Compound & Space group & Case & Theory & Remark & Result \\
\hline
tetragonal MoSi$_2$ & I4/mmm, #139 & Ru$_{Mo}$, rich conditions defined by equilibrium with the elemental solids or by vacancy formation energies falling to zero, other intermetallic or compound phases disregarded & RPBE on r2SCAN geometries & not checked against measurements; may not be converged with the cell's size & solution energy (Mo-rich, Ru from bulk Ru) 0.53 eV; solution energy (Si-rich, Ru from bulk Ru) -0.85 eV \\
Au_i in amorphous Ti$_{42}$Si$_8$N$_{50}$ & - & initial guess: largest voids, structure relaxed, mean across sites & RPBE on r2SCAN geometries & not checked against measurements; a learned potential made the glass; the glass settled further at some sites & solution energy (against bulk Au) 0.73 eV \\
Ru_i in amorphous Ta$_3$N$_5$ & - & net charge 0, mean of per-cell minimum-energy sites & DD-PBE0 on r2SCAN geometries & not checked against measurements; a learned potential made the glass; charge or spin leaves the guest in some cells; the glass settled further in some cells & solution energy (against a free Ru atom) -5.62 eV \\
hexagonal TaN & P-6m2, #187 & one C atom captured by the Ta monovacancy, C with 1 NN N, host N off-site, incl. E$_f$(V_Ta), relative to diamond and pure Ta & DFT-r2SCAN & not checked against measurements & solution energy (without zero-point energy) 6.67 eV \\
Cu_i in amorphous InGaZnO$_4$ & - & total charge +2, E$_F$ halfway between the band edges, sample mean over cells with the metal at each cell's lowest-energy site & PBEsol on r2SCAN geometries & not checked against measurements; a learned potential made the glass & solution energy (against bulk Cu) -0.71 eV; solution energy (against a free Cu atom) -4.79 eV \\
a-SiO$_2$ with OH:Si = 1:6 (Si$_{36}$O$_{75}$H$_6$ cell) & - & one CO molecule, lowest-energy site in one cell, centered 3.27 Å from the nearest atom of the pristine glass, shortest contact C–O 3.13 Å & r2SCAN on r2SCAN+rVV10 geometries & not checked against measurements; the glass is a bond-switching model & solution energy (from the free gas, negative if bound) -0.13 eV \\
trigonal Ta$_2$N & P-31m, #162 & Ti$_{i}$ & PBEsol on r2SCAN geometries & not checked against measurements; a lower, disordered structure isn't counted & solution energy (against bulk Ti) 6.97 eV \\
Ir_i in amorphous Si$_3$N$_4$ & - & total charge +3, E$_F$ halfway between the band edges, sample mean over cells with the metal at each cell's lowest-energy site & HSE06 on r2SCAN geometries & not checked against measurements; a learned potential made the glass; charge or spin leaves the guest in some cells; an electronic state is unsure; the guest binds to a flaw of the glass in some cells & solution energy (against a free Ir atom) -1.11 eV \\
hexagonal TiB$_2$ & P6/mmm, #191 & Ag$_{B}$ & optB86b-vdW on r2SCAN geometries & not checked against measurements; may not be converged with the cell's size & solution energy (against bulk Ag and bulk B) 7.27 eV \\
La_i in amorphous Si$_2$N$_2$O & - & total charge +2, E$_F$ halfway between the band edges, sample mean over cells with the metal at each cell's lowest-energy site & PBEsol on r2SCAN geometries & not checked against measurements; a learned potential made the glass; charge or spin leaves the guest in some cells; the guest binds to a flaw of the glass in some cells; the glass settled further in some cells; this method may prefer other sites & solution energy (against bulk La) -0.69 eV; solution energy (against a free La atom) -5.44 eV \\
a-GeS$_2$ & - & one He atom, lowest-energy site in one cell, centered 3.11 Å from the nearest atom of the pristine glass, shortest contact He–S 3.15 Å & PBE0-D3(BJ) on r2SCAN+rVV10 geometries & not checked against measurements; a learned potential made the glass & solution energy (from the free gas, negative if bound) -0.02 eV \\
an extra La atom in hydrogenated amorphous silicon, with 10% H & - & charge +1, Fermi level at mid-gap, mean over cells' lowest sites & DD-PBE0 on r2SCAN geometries & not checked against measurements; a learned potential made the glass; the glass settled further in some cells & solution energy (against a free La atom) -5.90 eV \\
tetragonal Ti$_2$CN & I4$_1$/amd, #141 & Si$_{C}$, alloy with ordered site occupancies & DFT-r2SCAN & not checked against measurements & solution energy (against bulk Si and diamond) 4.76 eV \\
cubic W & Pm-3n, #223 & Ru$_{i}$ & DFT-r2SCAN & not checked against measurements & solution energy (against bulk Ru) 6.90 eV \\
Nb2N & P-31m & Ag on N's site, the lowest of the inequivalent sites & PBEsol on r2SCAN geometries & not checked against measurements & solution energy (against bulk Ag and N2) 9.12 eV \\
extra In atom in H-free amorphous silicon oxycarbide with 9% C & - & total charge +3, E$_F$ halfway between the band edges, sample mean over cells with the metal at each cell's lowest-energy site & DD-PBE0 on r2SCAN geometries & not checked against measurements; the glass is a bond-switching model & solution energy (against a free In atom) 3.41 eV \\
Ti5Si3 & P63/mcm & Au on Si's site, rich limits set by the pure elements or spontaneous vacancies, ignoring other compounds & RPBE on r2SCAN geometries & not checked against measurements & solution energy (Ti-rich, Au from bulk Au) -0.45 eV; solution energy (Si-rich, Au from bulk Au) 1.55 eV \\
an extra Sb atom in fluorosilicate glass (SiOF) with 7% F & - & charge +1, Fermi level at mid-gap, mean over cells' lowest sites & DD-PBE0 on r2SCAN geometries & not checked against measurements; the glass is a bond-switching model & solution energy (against a free Sb atom) 0.21 eV \\
orthorhombic TiSi & Pnma, #62 & N$_{i}$, most favorable position, N surrounded by 4 Ti and 2 Si atoms, with respect to N in gaseous N$_2$ & r2SCAN+rVV10 on rescaled r2SCAN geometries & not checked against measurements & solution energy (without zero-point energy) 0.41 eV; solution energy (with zero-point energy from r2SCAN) 0.41 eV \\
orthorhombic TiSi$_2$ & Fddd, #70 & Ge$_{Ti}$, rich conditions defined by equilibrium with the elemental solids or by vacancy formation energies falling to zero, other intermetallic or compound phases disregarded & DFT-r2SCAN & not checked against measurements & solution energy (Ti-rich, Ge from bulk Ge) 5.08 eV; solution energy (Si-rich, Ge from bulk Ge) 3.49 eV \\
cubic AlMo$_3$ & Pm-3n, #223 & Cl$_{i}$, most favorable position, Cl surrounded by 3 Mo and 2 Al atoms, supplied by HCl decomposition with H$_2$ evolution & DFT-r2SCAN & not checked against measurements & solution energy (without zero-point energy) 7.38 eV; solution energy (with zero-point energy) 7.40 eV \\
hexagonal TaB$_2$ & P6/mmm, #191 & one H atom captured by the Ta monovacancy, H coordination: 1 B, incl. E$_f$(V_Ta) vs. elemental Ta, H source: H$_2$ gas & PBEsol on rescaled r2SCAN geometries & not checked against measurements; the real crystal is probably full of vacancies, unlike this ideal one & solution energy (without zero-point energy) 1.94 eV; solution energy (with zero-point energy from r2SCAN) 2.01 eV \\
VN & P-6m2 & interstitial W & PBEsol on r2SCAN geometries & not checked against measurements; it pushes an atom of V off its site & solution energy (against bulk W) 10.70 eV \\
La_i in amorphous AlN & - & total charge +3, E$_F$ halfway between the band edges, sample mean over cells with the metal at each cell's lowest-energy site & HSE06 on r2SCAN geometries & not checked against measurements; a learned potential made the glass; the glass settled further in some cells & solution energy (against a free La atom) -4.28 eV \\
a-SiC:H with 42 at.% H (modeled as Si$_{40}$C$_{44}$H$_{60}$) & - & one Ne atom, lowest-energy site in one cell, centered 2.33 Å from the nearest atom of the pristine glass, shortest contact Ne–H 2.38 Å & r2SCAN+rVV10 & not checked against measurements; the glass is a bond-switching model & solution energy (from the free gas, negative if bound) -0.10 eV; zero-point correction to the solution energy 0.02 eV \\
interstitial Ga in a-SiCN:H with 21 at.% H & - & total charge +3, E$_F$ halfway between the band edges, sample mean over cells with the metal at each cell's lowest-energy site & PBEsol on r2SCAN geometries & not checked against measurements; the glass is a bond-switching model; the guest binds to a flaw of the glass in some cells; the glass settled further in some cells & solution energy (against bulk Ga) 2.52 eV; solution energy (against a free Ga atom) -0.54 eV \\
cubic AlNi$_3$ & Pm-3m, #221 & one C atom captured by the Ni monovacancy, C coordinated by 5 Ni, vacancy formation energy included, C from CH$_4$ releasing H$_2$, removed Ni referenced to elemental Ni & PBEsol on rescaled r2SCAN geometries & not checked against measurements; run without spin, though r2SCAN would give the crystal moments & solution energy (without zero-point energy) 2.36 eV; solution energy (with zero-point energy from r2SCAN) 1.83 eV \\
amorphous SiCN:H dielectric whose H atomic fraction is 39% (represented by Si$_{36}$N$_{22}$C$_{28}$H$_{54}$) & - & one CO2 molecule, lowest-energy site in one cell, centered 2.51 Å from the nearest atom of the pristine glass, shortest contact O–H 2.20 Å & r2SCAN on r2SCAN+rVV10 geometries & not checked against measurements; the glass is a bond-switching model; for the intact gas, which may also react with the glass & solution energy (from the free gas, negative if bound) -0.27 eV \\
single Ca impurity in organosilicate low-k glass (SiCOH) with one methyl group for each three Si & - & total charge +1, E$_F$ halfway between the band edges, sample mean over cells with the metal at each cell's lowest-energy site & PBEsol on r2SCAN geometries & not checked against measurements; the glass is a bond-switching model & solution energy (against bulk Ca) -0.24 eV; solution energy (against a free Ca atom) -2.35 eV \\
tetragonal Nb$_4$N$_3$ & I4/mmm, #139 & Al$_{N}$, most stable of the symmetry-inequivalent sites & DFT-r2SCAN & not checked against measurements & solution energy (against bulk Al and N2) 7.46 eV \\
TaSi2 & P6222 & Ag on Ta's site, rich limits set by the pure elements or spontaneous vacancies, ignoring other compounds & RPBE on r2SCAN geometries & not checked against measurements & solution energy (Ta-rich, Ag from bulk Ag) 3.74 eV; solution energy (Si-rich, Ag from bulk Ag) 2.41 eV \\
Sn_i in amorphous Ta$_{50}$N$_{32}$O$_{18}$ & - & initial guess: largest voids, structure relaxed, mean across sites & DFT-r2SCAN & not checked against measurements; a learned potential made the glass & solution energy (against bulk Sn) 1.56 eV \\